Calculated properties

With r2SCAN+rVV10, we obtain for the band of the scissor of CH2 bonded to two C (mixed with the bend of CH bonded to two C and Ir; C-C stretch of CH bonded to two C and Ir; 5 modes per cell) at the reacting site after the step O-H* + Ir(EtCp)(cod) → O-Ir(cod)* + EtCpH (cod = 1,5-cyclooctadiene) on α-cristobalite SiO2(101) with 4.9 single silanols per nm² (1.6 nm² cell) (remark: such values missed their lab check in r2SCAN+rVV10; the product may have lower forms) an ω_harm (intensity-weighted mean) of 1473 cm-1 and a harmonic frequency with H replaced by D of 1155 cm-1.

Calculations on the band of the Mo-N stretch of N bonded to Mo and Si (mixed with the Si-N stretch of N bonded to Mo and Si; twist of NH2 bonded to two Si; one mode per cell) at the reacting site after the step N-MoF5* + NH3 → N-MoF4(NH2)* + HF (earlier: MoF6 binds at N-H and loses F as HF; one surface proton had also moved) on β-Si3N4(0001) with 6.0 NH2/nm² and 6.0 NH/nm² (1.5 nm² cell) with GGA-PBEsol (remark: such values missed their lab check in r2SCAN+rVV10; the product may have lower forms) yield a vibrational frequency in the harmonic approximation of 1063 cm-1.